VMo3Cu4Al4 (I4mm) | vdW-DF-cx | density of electronic states g(E) within roughly 0.4 eV on either side of the Fermi level: 0.479 states/eV per atom
GeSi3 (R-3) | Tersoff (force field) | atomic volume: 19.0 Å³ per atom
K3RbGe2As4 (Cm), uniaxial strain ε = -2% along [100] | r2SCAN | atomic volume: 31.3 Å³ per atom
Zr2HfNbSe8 (C2/m), +2% biaxial strain in (100), no Poisson relaxation | rVV10 | density of electronic states g(E) within roughly 0.4 eV on either side of the Fermi level: 0.394 states/eV per atom | elastic strain energy: 6.159 meV/atom | avg. in-plane stress (+ = tension): 1.853 GPa
ScPtAgIn (F-43m) | SCAN | atomic volume: 17.8 Å³ per atom
LaLuPt2 (Amm2) | PET-MAD-S 1.6 (machine-learned potential) (remark: without LO-TO splitting) | ω_max(Γ): 132 cm⁻¹
Rb4Au4Se2TeS (Imm2) | LDA | harmonic average of the effective mass of holes over crystal directions: 0.656 m0
B19 VPt, uniaxial strain ε = -0.8% along [010] | MGGAC | density of electronic states g(E) within roughly 0.2 eV on either side of the Fermi level: 1.008 states/eV per atom | Fermi-surface average of v_F: 3.265 10⁵ m/s
Zn3Si (P63/mmc) | HSE06 | formation energy from the elements: 0.26 eV per atom
MoPt3Al2 (P4/mmm) | SevenNet-l3i5 (machine-learned potential) | Hill-averaged shear modulus G_H: 43.41 GPa | E_VRH: 120.5 GPa | elastic constant C11: 248.6 GPa | elastic constant C12: 174.8 GPa | elastic constant C13: 147.1 GPa | elastic constant C33: 201.7 GPa
Ti2CSi (Pmn21), on the lattice of Zr2CSi | PBEsol | average nearest-neighbour interatomic distance: 2.265 Å | average distance from the Ti site to the atoms in its nearest-neighbour shell: 2.440 Å
LuIn2Al (P4/mmm) | rVV10 | theoretical band gap: 0.00 eV
Sr3S2Te (P-3m1), in the Ba3S2Te lattice | PBEsol+D3(BJ) | theoretical band gap: 1.77 eV
MoRu3Co2 (P-6m2) | SevenNet-0 (machine-learned potential) | lowest ω_opt(Γ) (< 0 if imaginary): 36.17 cm⁻¹
Ta2Co3Cu (R-3m), under +6.75% shear between [0001] and [1-100] | r2SCAN | average nearest-neighbour interatomic distance: 2.457 Å | minimum first-shell coordination distance d_min of Co: 2.277 Å | maximum distance from Co to its first-shell neighbors: 2.393 Å
Zr2TiAg (P4/mmm), in the Zr2TiCu lattice | PBEsol (remark: doubtful) | Fermi-surface average of v_F: 2.996 10⁵ m/s